Within RPBE//rev-vdW-DF2, MoO2Br2 adsorbed on NH-precovered Mo(110) with 10.7 NH per nm² (1.12 nm² cell) (remark: the same calculation in rev-vdW-DF2 missed its lab check on clean surfaces; the layer rearranges into a higher form than its reference, and a lower one may exist; it may split as it lands) is found to have a shift in adsorption energy vs. the clean surface (positive if weaker) of 2.21 eV.
Within optB88-vdW//rev-vdW-DF2, NH2NH on Ru(0001) at an initial Cp coverage of 1.3 nm⁻² (1.59 nm² cell) (remark: the same calculation in rev-vdW-DF2 missed its lab check on clean surfaces; the clean surface's cell may differ in width) is found to have a shift in adsorption energy vs. the clean surface (positive if weaker) of 0.22 eV.